Simulation summary

| crystal | case | theory | remark | band position with Morse anharmonic correction [1/cm] |
|---|---|---|---|---|
| β-Si3N4(0001) with 6.0 F and 6.0 NH per nm² | band of the N-H stretch of weakly hydrogen-bonded NH bonded to two Si (9 modes per cell), 1.5 nm² cell | r2SCAN+rVV10 | such values missed their lab check in r2SCAN+rVV10; rough for a hydrogen-bonded group | 3376 |
| α-cristobalite SiO2(101) with 4.9 single silanols per nm² | band of the O-H stretch of weakly hydrogen-bonded OH bonded to Si (2 modes per cell) at the reacting site before the step B-O-H* + HfCl4 → B-O-HfCl3* + HCl (earlier: BCl3 binds at O-H and loses Cl as HCl, then H2O replaces the grafted group's Cl with OH, releasing HCl (twice)), 1.6 nm² cell | r2SCAN+rVV10 | such values missed their lab check in r2SCAN+rVV10; rough for a hydrogen-bonded group | 3555 |
| OH-terminated amorphous InGaZnO₄ (6.9 OH nm⁻²) | band of the O-H stretch of weakly hydrogen-bonded OH bonded to Ga (one mode per cell) at the reacting site before the step O-H* + SiMe3(NMe2) → O-SiMe3* + HNMe2, 1.2 nm² cell | r2SCAN+rVV10 | such values missed their lab check in r2SCAN+rVV10; one small patch, and a learned potential made the glass; rough for a hydrogen-bonded group | 3491 |